Calculated properties

Ba3O9SnZr2 [No. 164] by rigid-ion Morse (force field) -> softest optical mode frequency at q = 0 (negative if unstable) 103.9 1/cm
N2ScY [No. 123] by DFT-PBEsol -> softest optical mode frequency at q = 0 (negative if unstable) -145.0 1/cm
4H-CSi by DFT-PBEsol -> softest optical mode frequency at q = 0 (negative if unstable) 189.9 1/cm
L12 PtNi3 [Pm-3m], at 2 GPa by PET-OMat-S (machine-learned potential) -> softest optical mode frequency at q = 0 (negative if unstable) 154.2 1/cm
cubic CaO3Ti [No. 221], external pressure of 1.5 GPa by PET-OMAD-S (machine-learned potential) -> softest optical mode frequency at q = 0 (negative if unstable) -126.4 1/cm
Cu2S4W, 2D sheet, in-plane uniaxial ε = +4%, ⊥ shortest lattice translation by DFT-r2SCAN -> softest optical mode frequency at q = 0 (negative if unstable) 93.62 1/cm
CsF6KPd [No. 216] by DFT-PBE (remark: doubtful) -> softest optical mode frequency at q = 0 (negative if unstable) -35.17 1/cm
Ge2Si [No. 12], +1% biaxial strain parallel to (001), zero out-of-plane strain by PET-MAD-S 1.6 (machine-learned potential) -> softest optical mode frequency at q = 0 (negative if unstable) 92.27 1/cm
MgO2Zn [No. 166], ε_[1-100] = -2%, uniaxial by rigid-ion Morse (force field) -> softest optical mode frequency at q = 0 (negative if unstable) 192.4 1/cm
B2NP [R3m], +1.5% biaxial strain in the (0001) plane by DFT-PBE -> softest optical mode frequency at q = 0 (negative if unstable) 295.3 1/cm
CdHgSSe [P3m1], +0.8% uniaxial strain along [0001] by Stillinger-Weber (force field) -> softest optical mode frequency at q = 0 (negative if unstable) 64.63 1/cm
In3Lu [No. 221] by SevenNet-0 (machine-learned potential) -> softest optical mode frequency at q = 0 (negative if unstable) 54.27 1/cm
fluorite-type H2Lu [No. 225], +1.5% biaxial strain parallel to (110), zero out-of-plane strain by DFT-PBEsol -> softest optical mode frequency at q = 0 (negative if unstable) 943.3 1/cm
WC-type MoN [P-6m2] by PET-MAD-S 1.6 (machine-learned potential) -> softest optical mode frequency at q = 0 (negative if unstable) 297.5 1/cm
Al2AsSb [No. 115] by PBE+D3(BJ) -> softest optical mode frequency at q = 0 (negative if unstable) 75.54 1/cm
hexagonal La2O3 [P-3m1], -2.4% biaxial strain in the (0001) plane by DFT-PBEsol -> softest optical mode frequency at q = 0 (negative if unstable) 103.1 1/cm
GaIn3P2Sb2 [No. 35], external pressure of 4 GPa by DFT-r2SCAN -> softest optical mode frequency at q = 0 (negative if unstable) 43.33 1/cm
CO4Si [No. 5] by MACE-MPA-0+D3(BJ) (machine-learned potential) -> softest optical mode frequency at q = 0 (negative if unstable) -55.34 1/cm
Mg2O4Si [No. 164], ε_[0001] = +2%, uniaxial by DFT-r2SCAN -> softest optical mode frequency at q = 0 (negative if unstable) 149.5 1/cm
zinc-blende GeSi, (001)-plane biaxial strain: -1.5% by Tersoff (force field) -> softest optical mode frequency at q = 0 (negative if unstable) 447.7 1/cm
MgCdHgSe3 [P3m1] by r²SCAN+rVV10 -> softest optical mode frequency at q = 0 (negative if unstable) 20.17 1/cm
MoTe4W, 2D sheet, isotropic in-plane strain of +0.8% by Stillinger-Weber (force field) -> softest optical mode frequency at q = 0 (negative if unstable) 87.66 1/cm
4H-CdTe by Stillinger-Weber (force field) -> softest optical mode frequency at q = 0 (negative if unstable) 36.44 1/cm
O4PbSn3, 2D sheet, in-plane uniaxial ε = -0.8%, ⊥ shortest lattice translation by DFT-PBEsol -> softest optical mode frequency at q = 0 (negative if unstable) 50.59 1/cm